{"formula": "Nb4Sc", "sg": "C2/m", "xc": "r2SCAN", "mean distance d_avg of the 14 nearest atoms from the Sc site [Å]": 3.113}